K3ScNp2Te6 (space group C2/m) was studied in r2SCAN+rVV10, where its mean Bader charge (K) equals 0.79 e, its mean Bader charge (Sc) equals 1.73 e, its mean Bader charge (Np) equals 1.68 e and its mean Bader charge (Te) equals -1.24 e.
Within DFT (r2SCAN), TiTa2NbC4 (space group P2/m) is found to have a mean Bader charge (Ti) of 1.77 e, a mean Bader charge (Ta) of 2.03 e, a mean Bader charge (Nb) of 1.86 e and a mean Bader charge (C) of -1.92 e.
Within DFT (r2SCAN), Hf4WIn3 (space group P4/mmm) is found to have a mean Bader charge (Hf) of 0.99 e, a mean Bader charge (W) of -1.40 e and a mean Bader charge (In) of -0.86 e.
zeta′-Au5Sn was studied in DFT (r2SCAN), where its mean Bader charge (Au) equals -0.18 e and its mean Bader charge (Sn) equals 0.88 e.
Within DFT (r2SCAN), Pd6Ge2S (space group P-62m) is found to have a mean Bader charge (Pd) of -0.07 e, a mean Bader charge (Ge) of 0.47 e and a mean Bader charge (S) of -0.50 e.
LaInCl4 (space group Pnma) was studied in r2SCAN+rVV10, where its mean Bader charge (La) equals 2.13 e, its mean Bader charge (In) equals 0.82 e and its mean Bader charge (Cl) equals -0.74 e.
Within DFT (r2SCAN), BaGa2Al2 (space group I4/mmm) is found to have a mean Bader charge (Ba) of 1.17 e, a mean Bader charge (Ga) of -1.36 e and a mean Bader charge (Al) of 0.77 e.
Within r2SCAN+rVV10, K4HfS4 (space group P-1) is found to have a mean Bader charge (K) of 0.82 e, a mean Bader charge (Hf) of 2.09 e and a mean Bader charge (S) of -1.34 e.
NdCuSb2 (space group P4/nmm) was studied in DFT (r2SCAN), where its mean Bader charge (Nd) equals 1.53 e, its mean Bader charge (Cu) equals -0.08 e and its mean Bader charge (Sb) equals -0.72 e.
Within DFT (r2SCAN), Sc3Zr3In (space group P63/m) is found to have a mean Bader charge (Sc) of 1.12 e, a mean Bader charge (Zr) of -0.45 e and a mean Bader charge (In) of -1.96 e.
Within DFT (r2SCAN), MnFe (space group P-3m1) is found to have a mean Bader charge (Mn) of 0.07 e and a mean Bader charge (Fe) of -0.07 e.
gadolinium aluminate (space group Imma) was studied in DFT (r2SCAN), where its mean Bader charge (Gd) equals 2.16 e, its mean Bader charge (Al) equals 2.60 e and its mean Bader charge (O) equals -1.58 e.
Li5AlO4 (space group Pbca) was studied in DFT (r2SCAN), where its mean Bader charge (Li) equals 0.88 e, its mean Bader charge (Al) equals 2.53 e and its mean Bader charge (O) equals -1.74 e.
Within DFT (r2SCAN), La3Pd4Cu4 (space group Immm) is found to have a mean Bader charge (La) of 1.51 e, a mean Bader charge (Pd) of -0.78 e and a mean Bader charge (Cu) of -0.36 e.
Within DFT (r2SCAN), PuCoGa (space group P-62m) is found to have a mean Bader charge (Pu) of 1.03 e, a mean Bader charge (Co) of -0.75 e and a mean Bader charge (Ga) of -0.28 e.
Within r2SCAN+rVV10, AgHgAt2 (space group P-1) is found to have a mean Bader charge (Ag) of 0.22 e, a mean Bader charge (Hg) of 0.22 e and a mean Bader charge (At) of -0.22 e.
Within DFT (r2SCAN), body-centered cubic vanadium is found to have a mean Bader charge (V) of 0.00 e.
Within DFT (r2SCAN), Cu2AuGe4 (space group C2/m) is found to have a mean Bader charge (Cu) of -0.05 e, a mean Bader charge (Au) of -0.58 e and a mean Bader charge (Ge) of 0.17 e.
Within DFT (r2SCAN), Mg2NiCuGe2 (space group Ibam) is found to have a mean Bader charge (Mg) of 1.60 e, a mean Bader charge (Ni) of -0.46 e, a mean Bader charge (Cu) of -0.36 e and a mean Bader charge (Ge) of -1.18 e.
Within DFT (r2SCAN), Ta2FeNi9 (space group P4/mmm) is found to have a mean Bader charge (Ta) of 1.36 e, a mean Bader charge (Fe) of 0.53 e and a mean Bader charge (Ni) of -0.36 e.
Within r2SCAN+rVV10, Bi2AlTe2BrCl4 (space group C2/c) is found to have a mean Bader charge (Bi) of 0.99 e, a mean Bader charge (Al) of 2.46 e, a mean Bader charge (Te) of -0.28 e, a mean Bader charge (Br) of -0.62 e and a mean Bader charge (Cl) of -0.82 e.
Mg6In2N (space group Fm-3m) was studied in DFT (r2SCAN), where its mean Bader charge (Mg) equals 1.45 e, its mean Bader charge (In) equals -3.04 e and its mean Bader charge (N) equals -2.59 e.
Within r2SCAN+rVV10, β-mercuric iodate is found to have a mean Bader charge (Hg) of 1.22 e, a mean Bader charge (I) of 2.71 e and a mean Bader charge (O) of -1.11 e.
Within DFT (r2SCAN), Zr5Ni2Ir (space group I4/mcm) is found to have a mean Bader charge (Zr) of 1.24 e, a mean Bader charge (Ni) of -1.61 e and a mean Bader charge (Ir) of -2.99 e.